DFT results

According to HSE, a Ga dangling bond (backed by three N) with Si in place of the Ga near the interface of SiO2 on the polar faces of GaN (0.7 Å into the GaN from interface 1, the Ga face, (0001), of GaN against SiO2) (remark: one site in one model; this method missed its lab check) has a transition level above valence band of GaN (+2/+1) of 1.94 eV and a transition level above valence band of GaN (+1/0) of 2.88 eV.
According to HSE, an N vacancy close to the Si3N4/GaN interface for the two polar orientations of GaN (1.4 Å into the GaN from interface 1, the Ga face, (0001), of GaN against Si3N4, at a site bonded to 4 Ga) (remark: one site in one model; this method missed its lab check) has a transition level above valence band of GaN (+3/+1) of 0.44 eV, a transition level below conduction band of GaN (+3/+1) of 2.77 eV, a transition level above valence band of amorphous Si3N4 (+3/+1) of -0.09 eV, a transition level below conduction band of amorphous Si3N4 (+3/+1) of 4.54 eV, a transition level above valence band of GaN (+1/0) of 3.02 eV and a transition level below conduction band of GaN (+1/0) of 0.19 eV.
At the HISS level, V_O near the Al2O3/GaN(0001) interface (2.9 Å into the amorphous Al2O3 from interface 2, the N face, (000-1), of GaN against Al2O3, at a site bonded to 3 Al) (remark: one site in one model; includes a wider rearrangement of the stack; a lower structure may be missing; the same calculation in HSE06 missed its lab check) shows a transition level above valence band of GaN (+2/0) of 2.08 eV.
According to HISS, interstitial H near the pseudomorphic Al0.25Ga0.75N/GaN(0001) interface (2.5 Å into the GaN from interface 2, the N face, (000-1), of GaN against Al0.25Ga0.75N, bonded to 1 N at charge +1, bonded to 3 Ga at charge -1) (remark: one site in one model; one charge is only metastable; the same calculation in HSE06 missed its lab check) has a transition level above valence band of GaN (+1/0) of 4.29 eV.